DFT results

compound  space group  system  functional  remark  result
monoclinic HfO2  P21/c  interstitial Co, net spin 2 μB at charge +1 and 1 μB at charge 0, in a metastable form at charge 0  r2SCAN + one-dimensional multiphonon theory with HSE06 coupling  near or past the s-wave limit, so it only shows fast capture; such values missed their lab check badly, and real capture can be far faster  electron trapping cross-section at room temperature, direct multiphonon mechanism, trap charge +1 before capture 4.9e-13 cm²
4H-SiC  P63mc  Be on Si's site, on the hexagonal site of Si, net spin 1 μB at charge -1 and 0 μB at charge -2  r2SCAN + one-dimensional multiphonon theory with HSE06 coupling  such values missed their lab check badly, and real capture can be far faster  electron trapping cross-section at room temperature, direct multiphonon mechanism, trap charge -1 before capture 2.2e-21 cm²
c-elemental silicon  -  Se-vacancy complex, overall spin moment 1 μB when the defect charge is +1, 2 μB when it is 0  DD-r2SCAN + one-dimensional multiphonon theory with HSE06 coupling  the spin is unsure; the carrier changes its orbital on the way; from an extrapolated curve; such values missed their lab check badly, and real capture can be far faster  direct nonradiative multiphonon hole capture cross section at room temperature, initial charge state 0 2.9e-16 cm²
alpha-gallium(III) nitride  -  As at the Ga position, overall spin moment 1 μB when the defect charge is +1, 0 μB when it is 0  DD-r2SCAN + one-dimensional multiphonon theory with HSE06 coupling  one charge is never the lowest (negative U); from an extrapolated curve; such values missed their lab check badly, and real capture can be far faster  direct nonradiative multiphonon hole capture cross section at room temperature, initial charge state 0 2.5e-21 cm²
InGaZnO$_4$ (indium gallium zinc oxide)  P2/m, monoclinic  Pt at the Ga position, ordered-cation model, N↑ − N↓ equivalent to 1 μB at q = +2 and 0 μB at q = +1  HSE06 + one-dimensional multiphonon theory  such values missed their lab check badly, and real capture can be far faster  direct nonradiative multiphonon hole capture cross section at room temperature, initial charge state +1 1.2e-19 cm²; direct nonradiative multiphonon hole capture cross section at T = 150 K, initial charge state +1 5.7e-21 cm²; direct nonradiative multiphonon hole capture cross section at T = 450 K, initial charge state +1 5.1e-19 cm²; hole trapping coefficient at room temperature via direct multiphonon emission, trap charge state +1 prior to capture 9.9e-13 cm³/s; E$_a$(σ$_p$) near 300 K, q = +1 before capture 0.10 eV
alpha-quartz SiO2  P3221  Os on Si's site, net spin 3 μB at charge -1 and 2 μB at charge -2, in a metastable form at charge -1  HISS + one-dimensional multiphonon theory with HSE06 coupling  the repulsion is overstated; depends on where the coupling is taken; such values missed their lab check badly, and real capture can be far faster  electron trapping cross-section at room temperature, direct multiphonon mechanism, trap charge -1 before capture 5.8e-24 cm²
beta-trisilicon tetranitride  -  P at the Si position, overall spin moment 0 μB when the defect charge is +1, 1 μB when it is 0  HISS + one-dimensional multiphonon theory with HSE06 coupling  one charge is never the lowest (negative U); from an extrapolated curve; near or past the s-wave limit, so it only shows fast capture; such values missed their lab check badly, and real capture can be far faster  electron trapping cross-section at room temperature, direct multiphonon mechanism, trap charge +1 before capture 7.8e-13 cm²
monoclinic zirconium oxide  P2$_1$/c, monoclinic  Hg at the Zr position, overall spin moment 1 μB when the defect charge is -3, 0 μB when it is -4  r2SCAN + one-dimensional multiphonon theory with HSE06 coupling  one charge is never the lowest (negative U); it has rearranged away from the named sites; other routes probably dominate; the repulsion is overstated; such values missed their lab check badly, and real capture can be far faster  electron trapping cross-section at room temperature, direct multiphonon mechanism, trap charge -3 before capture 4.2e-22 cm²